{"formula": "body-centered tetragonal NbO2", "sg": "No. 88", "case": "titanium interstitial", "xc": "DD-RSH-CAM", "remark": "this charge state isn't settled", "distance from the Ti atom to its nearest neighbour, O (charge +5) [Å]": 2.03, "distance from the Ti atom to its nearest neighbour, O (charge +1) [Å]": 1.98, "distance from the Ti atom to its nearest neighbour, O (charge 0) [Å]": 2.05}